{"compound": "TiN (100) (bare starting surface, added chlorine coverage 8.4 nm⁻²)", "system": "recoil ejection of TiCl from the surface, single trajectory, recoil energy 10.87 eV, whole TiCl group kicked along the outward surface normal, 5 Ti–N bonds to the surface, group's Ti atom 2.21 Å below the topmost atom, 0.71 nm² cell, 0 K", "method": "r2SCAN molecular dynamics", "Δz(TiCl, t = 10.25 fs) [Å]": 0.510, "Δz(TiCl, t = 21.51 fs) [Å]": 1.03, "Δz(TiCl, t = 33.32 fs) [Å]": 1.54, "Δz(TiCl, t = 46.19 fs) [Å]": 2.04, "Δz(TiCl, t = 60.48 fs) [Å]": 2.56, "Δz(TiCl, t = 74.55 fs) [Å]": 3.07}